First-principles data

Q: What does r²SCAN give for Ti₆Rh₅Zn [C2/m]?
A: The Ti–Rh nearest-neighbor distance is 2.55 Å, the nearest-neighbour Ti–Ti distance is 2.61 Å and the Ti–Zn nearest-neighbor distance is 2.70 Å.

Q: What does r²SCAN give for Na2PmYS4 [P2/m]?
A: The Y–S nearest-neighbor distance is 2.76 Å, the Pm–S nearest-neighbor distance is 2.81 Å and the Na–S nearest-neighbor distance is 2.91 Å.

Task: estimate the r²SCAN result for Li2Pb3PuS6 [C2/m].
Answer: Li–S nearest-neighbor distance 2.69 Å, Pu–S nearest-neighbor distance 2.70 Å and Pb–S nearest-neighbor distance 2.87 Å

Task: estimate the r²SCAN result for Hf₄NiRh [I422].
Answer: Ni–Rh nearest-neighbor distance 2.69 Å and Hf–Rh nearest-neighbor distance 2.75 Å

Q: What does r²SCAN give for ErFe₄Al₈ [I4/mmm]?
A: The nearest-neighbour Fe–Fe distance is 2.50 Å, the Fe–Al nearest-neighbor distance is 2.52 Å and the Er–Al nearest-neighbor distance is 2.96 Å.

Q: What does r2SCAN+rVV10 give for FeNb3Se10 [Pm]?
A: The nearest-neighbour Se–Se distance is 2.35 Å, the Fe–Se nearest-neighbor distance is 2.47 Å and the Nb–Se nearest-neighbor distance is 2.47 Å.

Task: estimate the r²SCAN result for Ti₄SnBi [C2/m].
Answer: nearest-neighbour Ti–Ti distance 2.86 Å, Ti–Sn nearest-neighbor distance 2.91 Å and Ti–Bi nearest-neighbor distance 2.94 Å

Task: estimate the r²SCAN result for MnSc₇Cl₁₂ [R3̄].
Answer: Mn–Sc nearest-neighbor distance 2.39 Å and Sc–Cl nearest-neighbor distance 2.52 Å

Task: estimate the r2SCAN+rVV10 result for SiCH₂Cl₃ [P2₁/c].
Answer: C–H nearest-neighbor distance 1.10 Å, Si–C nearest-neighbor distance 1.85 Å and Si–Cl nearest-neighbor distance 2.04 Å

Q: What does r²SCAN give for Cs₂K₂PuO₆ [C2/m]?
A: The Pu–O nearest-neighbor distance is 1.96 Å, the K–O nearest-neighbor distance is 2.69 Å and the Cs–O nearest-neighbor distance is 2.95 Å.

Task: estimate the r2SCAN+rVV10 result for NaPuSn₂Te₄ [P2/m].
Answer: Pu–Te nearest-neighbor distance 3.12 Å, Sn–Te nearest-neighbor distance 3.15 Å and Na–Te nearest-neighbor distance 3.19 Å

Task: estimate the r2SCAN+U result for CsMn3O6 [C2/m].
Answer: Mn–O nearest-neighbor distance 1.90 Å and Cs–O nearest-neighbor distance 3.08 Å

Task: estimate the r²SCAN result for FeB-type NdPt.
Answer: nearest-neighbour Pt–Pt distance 2.95 Å and Nd–Pt nearest-neighbor distance 2.96 Å

Q: What does r2SCAN+rVV10 give for RbLi2Au2Sb2 [R-3m]?
A: The Au–Sb nearest-neighbor distance is 2.71 Å, the Li–Au nearest-neighbor distance is 2.77 Å and the Rb–Sb nearest-neighbor distance is 3.71 Å.

Task: estimate the r²SCAN result for Ti₂V₃Ru [P6₃/mmc].
Answer: nearest-neighbour V–V distance 2.47 Å, V–Ru nearest-neighbor distance 2.49 Å and Ti–V nearest-neighbor distance 2.84 Å

Q: What does r2SCAN+rVV10 give for Pd₅IrSe₁₂ [C2/m]?
A: The Ir–Se nearest-neighbor distance is 2.48 Å and the Pd–Se nearest-neighbor distance is 2.51 Å.